We ran r2SCAN meta-GGA on SrLa2Zn (P4/mmm) and found that its mean Sr Bader volume is 30.5 Å³, its mean La Bader volume is 42.8 Å³ and its mean Zn Bader volume is 32.3 Å³.
We ran r2SCAN meta-GGA on MgNi2IrB (P4/mmm) and found that its mean Mg Bader volume is 5.3 Å³, its mean Ni Bader volume is 13.3 Å³, its mean Ir Bader volume is 21.7 Å³ and its mean B Bader volume is 6.6 Å³.
When BaNi2(PO4)2 (R-3) is calculated with r²SCAN+U, the mean Ba Bader volume is 24.3 Å³, the mean Ni Bader volume is 8.3 Å³, the mean P Bader volume is 2.8 Å³ and the mean O Bader volume is 13.7 Å³.
When AlSbI6 (C2/m) is calculated with r²SCAN+rVV10, the mean Al Bader volume is 6.9 Å³, the mean Sb Bader volume is 25.0 Å³ and the mean I Bader volume is 50.7 Å³.
When Sc2Ti4Al3N3 (C2/c) is calculated with r2SCAN meta-GGA, the mean Sc Bader volume is 11.0 Å³, the mean Ti Bader volume is 10.3 Å³, the mean Al Bader volume is 22.7 Å³ and the mean N Bader volume is 12.2 Å³.
When ScNi2Ir (P4/mmm) is calculated with r2SCAN meta-GGA, the mean Sc Bader volume is 9.0 Å³, the mean Ni Bader volume is 12.6 Å³ and the mean Ir Bader volume is 19.4 Å³.
When P2O5 (diphosphorus pentoxide) (P4_12_12) is calculated with r2SCAN meta-GGA, the mean P Bader volume is 2.5 Å³ and the mean O Bader volume is 12.6 Å³.
When TaVMo2 (Pmma) is calculated with r2SCAN meta-GGA, the mean Ta Bader volume is 15.3 Å³, the mean V Bader volume is 11.0 Å³ and the mean Mo Bader volume is 17.9 Å³.